Relaxed structures from a DFT study of interstitial Li near the interface of amorphous HfO2 on amorphous InGaZn4O7

They can include metastable forms and reference structures, such as a clean host or a free molecule. Learned potentials proposed many of the starting structures, and made any amorphous part.

A periodic cell (Ga11Hf40In11LiO157Zn44, charge +1), relaxed in r2SCAN:
264
Lattice="11 0 0 0 11 0 0 0 26.5684" pbc="T T T"
O 4.444 8.554 0.051
O 10.87 7.081 0.555
O 2.91 6.459 0.687
In 1.46 2.475 0.87
O 9.712 9.484 0.89
O 6.792 8.874 1.021
Zn 0.158 10.762 1.077
O 6.23 5.589 1.313
Zn 7.618 7.004 1.317
Zn 5.901 1.799 1.423
O 1.248 4.438 1.502
Zn 2.916 8.36 1.459
O 1.885 9.94 1.467
O 5.184 10.961 1.505
In 7.973 10.492 1.595
Zn 4.457 6.008 1.98
O 10.865 1.544 2.053
Zn 3.338 0.042 2.171
Zn 10.272 7.974 2.226
O 7.802 1.439 2.305
O 2.647 1.844 2.485
O 5.401 3.273 2.543
Zn 5.572 9.127 2.595
O 8.918 4.123 2.7
Zn 6.944 4.356 2.722
Ga 9.305 2.349 2.795
O 8.559 7.276 2.908
O 4.254 7.788 2.872
Zn 1.512 5.165 3.229
O 3.49 5.407 3.611
O 7.091 9.961 3.614
Zn 1.005 1.848 3.734
In 3.766 3.205 3.747
O 0.178 6.504 3.679
O 10.337 9.19 3.938
O 4.046 10.567 4.004
In 9.103 5.689 4.184
Zn 5.839 0.258 4.396
O 9.983 1.882 4.534
O 1.758 3.52 4.457
O 7.122 4.894 4.634
Ga 3.639 7.025 4.634
O 2.24 8.362 4.581
Zn 8.278 8.756 4.574
Ga 0.461 7.951 4.797
Zn 10.205 10.95 4.751
O 5.078 2.071 5.028
O 1.324 0.309 5.101
Ga 2.79 10.036 5.176
Zn 6.413 3.374 5.504
O 8.314 7.203 5.716
O 5.096 7.396 5.697
Zn 1.097 4.696 5.933
O 10.096 4.96 5.905
Zn 9.608 3.063 6.142
Zn 6.563 6.158 6.117
O 8.924 10.365 6.102
O 2.438 6.106 6.248
O 6.046 10.853 6.388
O 0.139 7.932 6.598
Ga 1.228 1.366 6.65
O 7.809 2.418 6.738
Zn 4.718 1.315 6.773
Zn 5.396 8.99 6.751
Ga 7.73 0.5 6.943
O 0.511 3.011 6.939
O 5.381 4.511 6.883
O 3.338 9.503 6.893
O 2.895 1.141 7.403
In 9.496 6.588 7.366
Zn 10.261 9.57 7.393
Zn 3.744 5.307 7.494
Zn 2.027 7.68 7.564
O 0.1 0.339 7.693
O 7.652 5.533 7.99
In 6.608 3.667 8.435
O 6.373 8.352 8.354
O 5.263 2.03 8.508
Ga 2.697 10.477 8.471
Zn 0.67 3.898 8.737
O 7.733 0.28 8.754
O 10.718 5.581 8.754
O 3.509 6.919 8.844
O 9.435 8.404 8.762
O 1.464 9.128 8.823
O 2.634 4.165 8.882
Zn 3.344 2.376 9.209
Ga 0.251 0.945 9.44
Zn 4.658 8.375 9.457
Zn 5.769 0.558 9.635
In 6.752 6.473 9.619
O 4.218 10.268 9.601
O 2.057 0.798 9.825
O 10.686 2.616 9.817
In 7.736 9.357 9.803
O 5.358 4.909 10.031
In 10.977 8.965 10.332
Zn 8.29 1.371 10.428
O 7.383 3.134 10.417
O 10.121 10.898 10.39
In 3.301 5.528 10.452
Ga 10.301 5.934 10.484
O 8.447 6.139 10.888
O 6.065 8.012 10.865
O 4.088 2.111 11.041
O 0.568 7.125 11.072
O 6.926 10.996 11.1
Zn 5.585 3.369 11.368
In 3.331 0.003 11.528
O 8.956 8.879 11.506
Zn 8.425 4.287 11.646
O 10.424 4.566 11.738
Zn 10.774 2.642 11.776
O 1.588 9.806 11.919
O 2.291 4.605 12.072
O 3.718 6.901 12.098
Zn 2.078 7.968 12.182
Zn 9.412 10.645 12.248
O 9.087 1.617 12.298
Zn 2.748 2.682 12.395
Zn 8.299 7.405 12.553
Ga 5.171 7.964 12.575
O 4.708 9.753 12.585
Zn 6.376 10.791 12.942
O 1.022 1.833 12.971
Zn 0.571 5.457 13.081
O 5.139 4.021 13.166
O 6.545 7.037 13.421
O 3.704 0.954 13.458
O 8.173 4.118 13.568
Zn 3.486 5.137 13.606
Zn 1.038 10.88 13.687
O 6.533 1.624 13.781
O 1.381 7.132 13.777
Ga 8.262 2.284 13.862
O 9.54 6.676 13.887
O 10.201 9.988 13.881
Zn 6.472 5.099 13.977
Zn 10.735 8.137 14.324
O 7.149 9.595 14.286
O 2.948 3.223 14.4
O 10.925 4.279 14.64
Zn 4.068 10.273 14.598
Hf 4.798 2.244 14.677
O 4.506 8.221 14.723
O 2.17 9.738 14.88
Hf 1.131 2.704 14.982
O 9.293 1.534 15.188
Hf 9.265 5.264 15.336
O 3.099 5.769 15.426
Hf 2.566 7.727 15.416
Hf 8.728 10.338 15.371
Hf 6.495 7.853 15.527
O 0.963 0.872 15.607
O 7.245 5.903 15.616
O 4.747 0.695 16.02
O 5.097 3.777 16.038
O 8.45 8.354 16.116
O 8.176 3.769 16.236
O 0.628 7.948 16.154
O 7.513 0.465 16.552
O 10.23 10.007 16.624
O 1.82 3.321 16.816
Hf 1.289 10.282 16.859
O 5.351 6.563 17.018
O 5.852 9.1 17.019
Hf 3.374 4.641 17.101
O 9.789 6.024 17.126
Hf 8.707 2.074 17.22
O 2.88 8.777 17.191
Hf 6.576 4.72 17.371
Hf 10.077 8.032 17.456
Hf 5.818 0.066 17.666
O 1.921 0.692 18.091
O 10.222 3.515 18.075
Hf 4.442 7.924 18.186
O 10.124 1.032 18.299
O 7.219 2.863 18.337
O 2.938 6.22 18.313
Hf 0.885 2.3 18.51
O 4.858 4.264 18.5
O 0.31 9.381 18.639
O 7.655 5.835 18.752
O 8.725 8.659 18.918
O 7.457 0.277 19.018
O 4.71 9.869 18.986
O 5.058 1.482 19.218
O 2.278 3.786 19.239
Hf 9.537 5.106 19.181
O 0.242 6.823 19.315
Hf 9.325 10.603 19.559
O 5.584 7.397 19.84
Hf 4.15 3.218 20.078
Hf 1.811 5.667 20.064
Hf 7.171 1.978 20.31
Hf 7.621 7.664 20.26
O 8.604 3.632 20.398
Hf 1.036 8.77 20.364
O 0.598 1.985 20.517
O 2.716 7.562 20.617
O 2.363 10.302 20.575
Hf 4.322 10.959 20.571
O 10.905 4.659 20.738
O 8.945 1.111 20.853
O 8.929 6.393 20.952
O 10.843 10.339 21.044
O 5.855 3.397 21.116
O 3.302 1.659 21.195
O 3.542 5.004 21.194
O 8.315 9.506 21.295
O 6.127 0.503 21.446
Hf 9.983 2.728 21.56
Hf 4.632 7.366 21.662
Hf 1.548 0.713 21.842
O 4.656 9.423 21.929
O 10.913 7.977 22.044
O 6.659 7.988 22.143
O 1.349 5.93 22.312
Hf 10.184 5.872 22.459
O 7.806 2.505 22.695
O 5.737 5.879 22.654
Hf 6.569 10.025 22.718
Hf 9.849 9.856 22.826
O 10.8 1.132 22.954
O 1.694 3.226 22.954
Hf 6.495 4.033 22.967
O 1.578 9.719 23.012
Hf 2.889 4.674 23.124
O 10.269 3.916 23.206
O 3.49 7.202 23.354
Hf 1.462 7.708 23.448
O 8.254 5.442 23.457
O 4.575 3.497 23.641
O 8.248 10.862 23.577
O 8.822 8.207 23.743
O 2.324 0.981 23.796
Hf 7.1 7.046 23.975
O 5.669 0.592 24.259
Hf 0.49 2.454 24.492
O 10.911 6.71 24.478
O 6.141 8.902 24.574
Hf 7.725 1.495 24.653
O 10.73 9.647 24.74
Hf 4 1.913 24.858
Zn 9.096 4.116 24.896
O 2.373 5.603 24.886
O 7.134 3.574 24.983
Hf 1.787 10.425 25.008
O 9.503 2.076 25.116
O 5.56 6.199 25.28
O 2.109 8.401 25.275
Hf 3.761 7.09 25.454
O 2.34 2.901 25.601
Hf 9.798 8.084 25.637
O 3.606 0.042 25.791
O 10.916 4.089 25.754
O 8.067 7.076 25.943
Hf 5.496 10.274 26.049
O 0.77 0.864 26.06
O 7.257 0.371 26.327
Zn 5.903 4.416 26.282
Li 6.176 7.727 26.327
O 5.068 2.612 26.382
Hf 1.021 5.598 26.445

A periodic cell (Ga11Hf40In11LiO157Zn44, charge +1), relaxed in r2SCAN:
264
Lattice="11 0 0 0 11 0 0 0 26.5684" pbc="T T T"
O 4.351 8.666 0.129
O 10.968 7.118 0.548
O 6.87 8.922 0.612
O 2.941 6.501 0.674
In 1.485 2.415 0.865
O 9.676 9.482 0.903
Zn 7.382 7.05 1.057
Zn 0.145 10.725 1.107
Zn 5.783 1.721 1.192
O 6.171 5.511 1.333
O 1.321 4.402 1.445
Zn 2.771 8.334 1.444
O 5.214 10.883 1.521
In 7.852 10.399 1.63
Li 5.338 8.883 1.652
O 1.841 9.938 1.68
Zn 4.434 6.033 1.953
O 10.853 1.508 2.091
Zn 10.158 7.912 2.173
Zn 3.415 10.946 2.221
O 2.686 1.766 2.481
O 5.52 3.041 2.545
Zn 6.942 4.296 2.666
O 8.466 7.138 2.705
O 7.816 1.123 2.81
O 8.889 3.964 2.755
Ga 9.294 2.209 2.932
O 4.257 7.785 2.87
Zn 1.477 5.096 3.182
O 3.493 5.348 3.572
O 7.007 9.717 3.647
Zn 1.046 1.799 3.717
In 3.811 3.167 3.664
O 0.165 6.452 3.664
O 10.294 9.133 3.942
Zn 5.402 8.792 4.044
Zn 6.078 0.487 4.104
In 9.049 5.67 4.098
O 4.182 10.465 4.119
O 1.789 3.482 4.423
O 10.094 1.837 4.635
O 7.061 4.912 4.586
O 2.231 8.322 4.6
Ga 3.507 6.872 4.699
Zn 8.357 8.795 4.676
Ga 0.443 7.908 4.765
Zn 10.26 10.903 4.768
O 5.099 2.076 5.004
O 1.367 0.261 5.104
Ga 2.799 9.999 5.199
Zn 6.418 3.386 5.486
O 5.102 7.506 5.552
O 8.304 7.169 5.69
Zn 1.083 4.659 5.867
O 10.082 4.948 5.853
Zn 6.566 6.16 6.096
O 8.951 10.322 6.11
Zn 9.627 3.06 6.16
O 2.481 6.059 6.212
O 6.098 10.844 6.292
Ga 1.243 1.367 6.628
O 0.155 7.89 6.582
Zn 4.744 1.237 6.702
O 7.819 2.415 6.722
Ga 7.745 0.484 6.92
O 0.556 3.024 6.939
O 5.398 4.582 6.865
Zn 5.38 9.062 6.853
O 3.348 9.453 6.919
In 9.504 6.557 7.339
O 2.916 1.103 7.369
Zn 10.319 9.55 7.423
Zn 3.734 5.256 7.543
Zn 2.008 7.674 7.582
O 0.082 0.368 7.664
O 7.676 5.517 7.995
O 6.355 8.319 8.347
O 5.267 2.02 8.445
In 6.617 3.657 8.408
Ga 2.692 10.472 8.472
O 7.721 0.265 8.732
Zn 0.682 3.894 8.736
O 10.744 5.583 8.735
O 3.474 6.917 8.83
O 9.428 8.387 8.754
O 1.401 9.161 8.782
O 2.648 4.154 8.886
Zn 3.364 2.355 9.175
Ga 0.247 0.948 9.42
Zn 4.648 8.346 9.499
Zn 5.763 0.575 9.624
In 6.773 6.456 9.624
O 4.217 10.251 9.59
O 2.057 0.802 9.801
O 10.687 2.618 9.806
In 7.734 9.353 9.798
O 5.355 4.907 10.004
In 10.963 8.969 10.349
Zn 8.292 1.364 10.417
O 7.386 3.132 10.396
O 10.11 10.908 10.371
In 3.304 5.526 10.464
Ga 10.315 5.932 10.467
O 8.466 6.136 10.883
O 6.088 8.009 10.86
O 4.107 2.099 11.008
O 6.922 -0.001 11.083
O 0.582 7.125 11.051
Zn 5.593 3.369 11.357
In 3.336 0.001 11.521
O 8.963 8.884 11.501
Zn 8.44 4.279 11.635
O 10.442 4.566 11.721
Zn 10.78 2.639 11.768
O 1.586 9.81 11.893
O 3.726 6.94 12.042
O 2.307 4.6 12.075
Zn 2.078 7.976 12.179
Zn 9.415 10.654 12.249
O 9.088 1.621 12.289
Zn 2.763 2.67 12.385
Zn 8.314 7.406 12.555
Ga 5.178 7.969 12.591
O 4.723 9.76 12.57
Zn 6.388 10.798 12.937
O 1.03 1.828 12.953
O 5.142 4.024 13.149
Zn 0.557 5.464 13.086
O 3.714 0.96 13.434
O 6.56 7.033 13.41
O 8.178 4.119 13.551
Zn 3.48 5.104 13.627
Zn 1.042 10.878 13.685
O 6.541 1.629 13.774
O 1.392 7.13 13.767
Ga 8.272 2.289 13.865
O 9.561 6.67 13.878
O 10.209 9.983 13.871
Zn 6.48 5.097 13.967
Zn 10.746 8.136 14.338
O 7.167 9.595 14.27
O 2.947 3.209 14.393
O 10.922 4.274 14.63
Zn 4.073 10.274 14.587
Hf 4.805 2.244 14.674
O 4.52 8.212 14.69
O 2.18 9.726 14.856
Hf 1.127 2.696 14.976
O 9.314 1.534 15.18
Hf 9.271 5.267 15.343
O 3.098 5.764 15.422
Hf 2.575 7.724 15.415
Hf 8.74 10.331 15.372
Hf 6.504 7.853 15.529
O 0.983 0.859 15.586
O 7.253 5.902 15.607
O 4.75 0.691 16.002
O 5.093 3.778 16.023
O 8.461 8.354 16.115
O 8.178 3.764 16.215
O 0.643 7.934 16.155
O 7.521 0.465 16.536
O 10.253 9.999 16.614
O 1.81 3.32 16.802
Hf 1.309 10.285 16.863
O 5.356 6.579 17.003
O 5.859 9.108 17.007
Hf 3.364 4.64 17.108
O 9.797 6.03 17.125
Hf 8.711 2.075 17.215
O 2.897 8.794 17.171
Hf 6.576 4.72 17.362
Hf 10.098 8.037 17.473
Hf 5.825 0.073 17.659
O 1.923 0.71 18.082
O 10.221 3.517 18.057
Hf 4.447 7.928 18.188
O 10.127 1.032 18.293
O 7.217 2.868 18.317
O 2.939 6.236 18.291
Hf 0.88 2.315 18.511
O 4.857 4.271 18.487
O 0.332 9.395 18.643
O 7.652 5.827 18.733
O 8.738 8.676 18.921
O 7.46 0.289 19.004
O 4.709 9.885 18.967
O 5.062 1.499 19.207
O 2.281 3.808 19.213
Hf 9.534 5.112 19.175
O 0.246 6.848 19.306
Hf 9.328 10.616 19.567
O 5.591 7.401 19.826
Hf 4.148 3.238 20.08
Hf 1.812 5.688 20.063
Hf 7.165 1.99 20.299
Hf 7.622 7.671 20.265
O 8.607 3.639 20.375
Hf 1.034 8.782 20.384
O 0.586 2.006 20.515
O 2.721 7.582 20.588
O 2.359 10.32 20.563
Hf 4.321 10.977 20.554
O 10.91 4.674 20.731
O 8.935 1.126 20.851
O 8.953 6.404 20.909
O 5.867 3.43 21.092
O 10.833 10.354 21.053
O 3.291 1.679 21.178
O 3.539 5.021 21.175
O 8.303 9.528 21.299
O 6.126 0.525 21.436
Hf 9.966 2.744 21.567
Hf 4.646 7.381 21.668
Hf 1.535 0.725 21.827
O 4.689 9.439 21.875
O 6.684 7.949 22.129
O 10.883 7.999 22.07
O 1.36 5.968 22.301
Hf 10.184 5.891 22.442
O 7.816 2.537 22.688
O 5.658 5.89 22.698
Hf 6.597 10.009 22.667
Hf 9.848 9.886 22.863
O 10.791 1.154 22.955
O 1.693 3.291 22.973
Hf 6.497 4.076 22.95
O 1.577 9.733 22.988
Hf 2.92 4.718 23.128
O 10.247 3.945 23.204
O 8.213 5.494 23.375
O 3.495 7.295 23.352
Hf 1.463 7.729 23.471
O 4.571 3.488 23.595
O 8.232 10.888 23.605
O 2.318 1.004 23.763
O 8.747 8.308 23.83
Hf 7.066 7.066 24.097
O 5.693 0.634 24.273
O 5.971 8.896 24.44
Hf 0.468 2.51 24.491
O 10.907 6.729 24.469
Hf 7.726 1.555 24.645
O 10.751 9.641 24.736
Hf 3.982 1.906 24.803
Zn 9.067 4.227 24.913
O 2.434 5.684 24.878
O 7.12 3.608 24.968
Hf 1.795 10.448 24.98
O 9.501 2.12 25.13
O 5.559 6.173 25.3
O 2.115 8.444 25.286
Hf 3.862 7.201 25.459
O 2.292 2.905 25.579
O 10.899 4.153 25.726
Hf 9.794 8.078 25.66
O 3.619 0.048 25.762
O 8.228 6.81 25.861
Hf 5.55 10.225 25.973
O 0.771 0.837 26.087
Zn 5.845 4.438 26.249
O 4.926 2.721 26.343
Hf 1.067 5.609 26.408
O 7.168 0.608 26.459

A periodic cell (Ga11Hf40In11LiO157Zn44, charge +1), relaxed in r2SCAN:
264
Lattice="11 0 0 0 11 0 0 0 26.5684" pbc="T T T"
O 7.491 8.89 0.057
O 4.68 8.509 0.166
Li 6.349 7.354 0.413
O 2.968 6.545 0.578
O 10.8 7.217 0.568
In 1.491 2.709 0.74
Zn 0.141 10.94 1.07
Zn 6.054 1.73 1.25
Zn 8.338 5.804 1.159
O 9.755 9.649 1.162
O 1.922 10.029 1.165
O 6.199 5.502 1.331
Zn 2.923 8.415 1.33
O 1.306 4.641 1.411
O 5.424 10.743 1.489
In 7.853 10.42 1.59
Zn 3.459 0.157 1.723
Zn 4.4 6.034 1.913
O 10.879 1.742 1.966
O 2.658 1.858 2.303
Zn 10.212 8.032 2.297
O 7.806 1.353 2.442
O 8.805 4.192 2.483
O 5.464 3.008 2.581
O 8.551 7.044 2.607
Ga 9.27 2.397 2.707
Zn 6.754 4.339 2.83
O 4.148 7.77 2.861
Zn 5.293 9.241 2.898
Zn 1.536 5.216 3.179
Zn 1.016 1.871 3.608
O 3.537 5.369 3.589
O 7.04 9.847 3.571
In 3.752 3.155 3.661
O 0.193 6.527 3.705
O 4.079 10.623 3.861
O 10.281 9.184 4.029
In 9.06 5.759 4.158
Zn 5.894 0.419 4.293
O 1.748 3.524 4.362
O 9.96 1.945 4.462
Ga 3.603 6.996 4.642
O 2.242 8.409 4.617
Zn 10.205 0.018 4.708
O 7.146 4.854 4.665
Ga 0.472 7.968 4.822
Zn 8.254 8.918 4.769
O 1.351 0.377 5.026
O 5.012 2.095 5.064
Ga 2.833 10.109 5.08
Zn 6.363 3.367 5.553
O 8.285 7.231 5.674
O 5.09 7.422 5.651
Zn 1.071 4.699 5.842
O 10.062 4.984 5.848
Zn 9.587 3.088 6.092
Zn 6.533 6.17 6.119
O 8.938 10.408 6.094
O 2.433 6.097 6.203
O 6.099 10.877 6.28
Ga 1.232 1.408 6.598
O 0.126 7.905 6.616
O 7.81 2.442 6.74
Zn 5.396 9.023 6.718
Zn 4.703 1.239 6.773
O 3.435 9.686 6.81
Ga 7.729 0.536 6.946
O 0.498 3.048 6.882
O 5.382 4.549 6.898
O 2.871 1.223 7.412
In 9.475 6.592 7.35
Zn 10.303 9.588 7.399
Zn 3.717 5.291 7.489
O 0.101 0.376 7.642
Zn 1.943 7.594 7.614
O 7.652 5.545 7.975
O 6.364 8.36 8.319
In 6.602 3.669 8.445
Ga 2.709 10.501 8.427
O 5.275 2.015 8.482
O 7.727 0.282 8.747
Zn 0.67 3.9 8.696
O 10.731 5.592 8.72
O 9.43 8.417 8.735
O 1.455 9.154 8.741
O 3.475 6.916 8.822
O 2.633 4.171 8.872
Zn 3.343 2.375 9.194
Ga 0.26 0.947 9.408
Zn 4.658 8.364 9.428
In 6.768 6.471 9.621
O 4.215 10.258 9.577
Zn 5.752 0.575 9.663
O 2.057 0.776 9.814
O 10.711 2.62 9.796
In 7.734 9.358 9.79
O 5.365 4.907 10.022
In 10.995 8.971 10.316
Zn 8.29 1.359 10.433
O 7.391 3.13 10.414
O 10.128 10.897 10.358
In 3.303 5.519 10.454
Ga 10.326 5.923 10.465
O 6.071 8.013 10.839
O 8.472 6.128 10.871
O 4.106 2.09 11.013
O 0.608 7.12 11.006
O 6.927 10.986 11.098
Zn 5.591 3.359 11.369
O 8.974 8.872 11.486
In 3.334 10.972 11.515
Zn 8.45 4.279 11.644
O 10.451 4.556 11.718
Zn 10.798 2.625 11.762
O 1.586 9.78 11.892
O 2.316 4.573 12.076
O 3.73 6.903 12.06
Zn 2.081 7.945 12.175
Zn 9.443 10.63 12.244
O 9.108 1.598 12.289
Zn 2.766 2.64 12.399
Zn 8.329 7.399 12.55
Ga 5.185 7.942 12.574
O 4.725 9.733 12.574
O 1.03 1.801 12.966
Zn 6.396 10.765 12.951
Zn 0.582 5.415 13.094
O 5.152 3.996 13.166
O 3.723 0.93 13.435
O 6.572 7.014 13.397
O 8.191 4.089 13.557
Zn 3.49 5.076 13.63
Zn 1.047 10.851 13.696
O 6.555 1.599 13.786
O 1.393 7.094 13.759
Ga 8.287 2.256 13.867
O 9.56 6.644 13.876
O 10.215 9.953 13.878
Zn 6.492 5.079 13.961
Zn 10.753 8.102 14.342
O 7.176 9.568 14.29
O 2.955 3.176 14.403
O 10.934 4.241 14.638
Zn 4.082 10.241 14.589
Hf 4.815 2.207 14.684
O 4.534 8.181 14.703
O 2.189 9.692 14.856
Hf 1.138 2.661 14.998
O 9.324 1.5 15.187
Hf 9.276 5.235 15.337
O 3.103 5.726 15.433
Hf 2.587 7.686 15.404
Hf 8.756 10.292 15.393
Hf 6.512 7.822 15.537
O 1.001 0.821 15.611
O 7.256 5.87 15.604
O 4.772 0.648 16.009
O 5.103 3.737 16.035
O 8.476 8.315 16.125
O 8.191 3.733 16.226
O 0.655 7.89 16.155
O 7.547 0.42 16.571
O 10.278 9.951 16.63
O 1.83 3.263 16.821
Hf 1.327 10.233 16.873
O 5.367 6.532 17.011
O 5.88 9.059 17.039
Hf 3.37 4.598 17.12
O 9.801 5.988 17.123
Hf 8.737 2.041 17.222
O 2.905 8.736 17.164
Hf 6.583 4.678 17.364
Hf 10.115 7.989 17.483
Hf 5.836 0.026 17.682
O 1.937 0.636 18.124
O 10.246 3.464 18.065
Hf 4.451 7.878 18.196
O 10.125 0.973 18.317
O 7.233 2.815 18.322
O 2.957 6.183 18.325
Hf 0.886 2.241 18.544
O 4.866 4.225 18.494
O 7.667 5.79 18.742
O 0.372 9.323 18.671
O 8.762 8.634 18.93
O 7.455 0.217 19.049
O 4.662 9.852 18.966
O 5.074 1.447 19.219
O 2.284 3.753 19.225
Hf 9.563 5.074 19.179
O 0.242 6.744 19.303
Hf 9.333 10.568 19.624
O 5.58 7.338 19.834
Hf 4.147 3.179 20.081
Hf 1.818 5.624 20.091
Hf 7.633 7.595 20.237
Hf 7.179 1.945 20.303
O 8.633 3.594 20.382
Hf 1.036 8.745 20.427
O 0.57 1.921 20.536
O 2.711 7.508 20.621
Hf 4.328 10.935 20.578
O 10.918 4.608 20.767
O 2.372 10.239 20.768
O 8.947 1.097 20.873
O 8.992 6.366 20.886
O 5.883 3.405 21.067
O 10.827 10.291 21.116
O 3.291 1.636 21.176
O 3.5 4.877 21.259
O 8.32 9.458 21.33
O 6.137 0.489 21.456
Hf 9.98 2.715 21.589
Hf 4.639 7.329 21.688
O 4.785 9.368 21.809
Hf 1.541 0.722 21.944
O 6.726 7.817 22.116
O 10.896 7.906 22.092
O 1.381 5.862 22.335
Hf 10.191 5.845 22.45
Hf 6.668 9.932 22.622
O 7.817 2.498 22.676
O 5.561 5.849 22.828
O 1.572 3.02 22.855
Hf 6.474 4.024 22.926
Hf 9.952 9.813 23.004
O 10.761 1.089 23.053
Hf 2.805 4.464 23.167
O 8.157 5.445 23.242
O 1.258 9.704 23.203
O 10.213 3.93 23.27
O 3.497 7.506 23.348
Hf 1.449 7.631 23.528
O 4.551 3.37 23.563
O 8.273 10.838 23.626
O 2.507 0.76 23.808
Hf 7.071 6.966 24.043
O 8.705 8.236 23.957
O 5.722 0.564 24.263
O 5.919 8.809 24.352
Hf 0.372 2.515 24.532
O 10.932 6.659 24.491
Hf 7.756 1.548 24.599
Hf 4.051 1.8 24.833
O 2.477 5.718 24.78
O 7.058 3.584 24.924
Zn 9.042 4.4 25.01
O 10.61 9.651 25.035
O 9.446 2.23 25.236
Hf 1.776 10.394 25.173
O 2.357 2.959 25.374
O 5.655 6.204 25.412
Hf 3.931 7.224 25.362
O 2.13 8.383 25.365
O 0.012 4.176 25.794
O 8.408 6.288 25.864
Hf 9.435 8.259 25.927
Hf 5.698 10.155 25.912
O 3.718 10.993 25.917
O 0.8 0.987 26.05
Zn 5.823 4.36 26.268
Hf 1.032 5.84 26.318
O 7.207 0.592 26.388
O 4.963 2.617 26.418
